compound & symmetry & case & theory & remark & net magnetic moment μ [μ_B/atom] \\
\hline
Fe5V3 & R32 & - & r2SCAN+rVV10 & doubtful & 0.80 \\
Au2Br6Ru & R-3 & - & TM & - & 0.19 \\
IrNi5 & Cmmm & -2.25% biaxial strain parallel to (010) & DFT (r2SCAN) & - & 0.77 \\
Al2HfMn3 & P4/mmm & under +5.4% shear between [100] and [001] & DFT (r2SCAN) & - & 1.52 \\